Simulation summary

scandium zinc oxide Sc2Zn2O5 [P-3m1], (10-10) face, 11.0 Å thin film by DFT (r2SCAN) -> ionization potential 5.91 eV
Ga4AlN2As3 [R3m], (11-20) face, 5.5 Å thin film by DFT-PBEsol -> ionization potential 5.08 eV
RbKNaSb [F-43m], (110) surface, 5.8 Å film by hybrid DFT (HSE06) -> ionization potential 2.10 eV
magnesium titanium nitride MgTiN2 [R-3m], (10-10) face, 3.5 Å thin film by DFT (LDA) -> ionization potential 4.31 eV